{"formula": "TS2 of HCl-mediated Mo-N bond scission in aqueous solution for the MoO₂(OH)-NHMoO₂OH cluster (oxidised Mo nitride surface model)", "case": "3 further explicit waters, etchant at 1 mol/L, its parts already together, a path on which the metal first binds the new group; at this point: Mo-N breaks and H transfer", "xc": "B3LYP-D4/C-PCM", "length of the Mo–N bond to the leaving group [Å]": 2.329, "imag. freq. (abs. value) [cm-1]": 762}
{"formula": "transition state of the gas-phase reaction MoH2Cp2 + Si(OH)(NH2)3 → MoH2(OSi(NH2)3)Cp + CpH", "case": "singlet path; second reactant: a molecular model of a silanol on nitride; surface modeled: silicon nitride", "xc": "ωB97X-D3(BJ)", "remark": "another of the model's groups binds in the highest saddle, which may lie too low", "d(Mo–N) of the additional bond between the reactants [Å]": 2.31, "Mo-N MBO (additional reactant–reactant bond)": 0.40, "Hirshfeld group charge Q of the atoms originating from the first reactant [e]": -0.08}
{"formula": "the reactant complex of the gas-phase reaction Mo(N(CH3)2)4 + cyclo[OSiH2OSiH2] → Mo(OSiH2OSiH2N(CH3)2)(N(CH3)2)3", "case": "singlet; second reactant: a molecular model of a siloxane ring of two Si; surface modeled: silica", "xc": "ωB97X-V", "length of the Mo–N bond that is cleaved in the reaction [Å]": 2.12, "Mo–N Mayer BO (bond cleaved in the reaction)": 0.59, "length of the Si–O bond that is cleaved in the reaction [Å]": 1.77, "Si–O Mayer BO (bond cleaved in the reaction)": 0.86, "Mo–O separation for the bond created by the reaction [Å]": 4.10, "Mo-O MBO (bond formed on reaction)": 0.00}
{"formula": "MoO₂(NH₂)Cl + NH₃ → MoO₂(NH₂)₂ + HCl (gas-phase protonolysis)", "xc": "ωB97X-D3(BJ)", "new Mo–N bond length in the first product [Å]": 1.93, "MBO(Mo–N) for the new bond in the first product": 1.02, "partial atomic charge (Hirshfeld) on Mo in product 1 [e]": 0.94, "H-Cl bond length in the second product (bond formed by the reaction) [Å]": 1.28, "MBO(H–Cl) for the new bond in the second product": 0.99}
{"formula": "vapor-phase protolysis MoO₂I₂ + (CH₃)₂NNH₂ -> MoO₂(CH₃N(CH₃)NH)I + HI", "xc": "ωB97X-D3(BJ)", "new Mo–N bond length in the first product [Å]": 2.01, "MBO(Mo–N) for the new bond in the first product": 1.36, "partial atomic charge (Hirshfeld) on Mo in product 1 [e]": 0.78, "H-I bond length in the second product (bond formed by the reaction) [Å]": 1.61, "MBO(H–I) for the new bond in the second product": 0.99}